First-principles data

Rb2RhF6 (P-3m1), neutral Rb vacancy, 27-atom cell by AM05 → net spin magnetization integrated over the cell 4 Bohr magnetons, max. atomic spin moment m_s 0.815 Bohr magnetons
W2SeTe3, substitutional arsenic on the tellurium site (site 1 of 3) in a sheet, sublattice concentration 1/18 by DFT (PBEsol) → calculated maximum bandgap in the neighbourhood of the Fermi energy 1.180 eV, calculated HOMO-LUMO gap 0.000 eV
GaAuBa4 (P4/mmm), substitutional lanthanum on the barium site (next to 5 Ba and 4 Ga), sublattice concentration 1/16 by AM05 → D(E) averaged from about 0.4 eV below to about 0.4 eV above E_F 0.990 states/eV per atom
Ni5HfSc4 (P4/mmm) by DFT (r2SCAN) → formation energy per atom -0.47 eV/atom
AlNiPdRh(1 1 0) slab (F-43m), t_film = 8.4 Å by DFT (PBEsol) → mean NN distance 2.495 angstrom, film thickness t from the outermost nuclear positions 6.309 angstrom, closest atom–atom distance 2.456 angstrom
orthorhombic ZnGeN2 (Pna21), V substituting for Ge, 1 in 8 by hybrid DFT (HSE06) (remark: doubtful) → calculated maximum bandgap in the neighbourhood of the Fermi energy 2.516 eV [measured: undoped ZnGeN2 (orthorhombic, Pna21): band gap 3.3 eV]
Cu5Co3Ru2 (P-6m2) by PET-OMat-S (machine-learned potential) → G_VRH 77.22 GPa, aggregate Young's modulus Y (VRH) 200.3 GPa, elastic stiffness c11 286.7 GPa, elastic stiffness c12 119.2 GPa, elastic stiffness c13 95.25 GPa, elastic stiffness c33 288.3 GPa
Zn2AgZr(1 1 0) slab (Fm-3m), t_film = 11.3 Å by rev-vdW-DF2 → work function Φ 4.47 eV
Ge2Si3 (C2/c), (001) surface, 9.3 Å film, hydrogen-capped by N12-SX → calculated E_gap 2.11 eV
Pd2CeSi2(1 0 0) slab (I4/mmm), t_film = 6.2 Å by DFT (PBEsol) → mean NN distance 2.524 angstrom, film thickness t from the outermost nuclear positions 4.316 angstrom, closest atom–atom distance 2.325 angstrom
Pb4Sr4S4TeSe3 (R3m) by OFR2 → harmonic average of the effective mass of holes over crystal directions 0.427 m_e
Ga3Sr2 (Fdd2) by r2SCAN+SOC → D(E) averaged from about 0.4 eV below to about 0.4 eV above E_F 0.484 states/eV per atom